Calculated properties

Compound & Space group & Case & Theory & Result & measured \\
\hline
rhombohedral Ba2Mg14Pt8Cu21 intermetallic & R3m, #160 & - & r2SCAN & density 7.88 g/cm³; energy above competing phases 39 meV/atom; cohesive energy 3.81 eV/atom; states at Fermi level 0.27 per eV per atom & - \\
tetragonal beryllium tungsten nitride (Be3WN4) & I-42m, #121 & - & HSE06 & volume 9 Å³ per atom & - \\
corundum-type gallium oxide & - & - & G0W0 with spin-orbit coupling & computed band gap 5.2 eV & band gap = 5.1 eV (α, corundum) \\
cubic Rh2FeAl intermetallic & Fm-3m, #225 & (331) facet & r2SCAN & work function 4.4 eV & - \\
half-Heusler TiPtGe & F-43m, #216 & - & r2SCAN+rVV10 & magnetic moment 0.0 μB per atom & - \\
monoclinic Al7BN8 & Cm, #8 & - & r2SCAN & shear modulus 139 GPa; Young's modulus 344 GPa & - \\
monoclinic Cs2In2Sb2As & P21/c, #14 & - & r2SCAN+rVV10 & formation energy -0.6 eV per atom & - \\
trigonal Pt8Hg intermetallic & P-3m1, #164 & - & r2SCAN & shear modulus 51.8 GPa; Young's modulus 145 GPa & - \\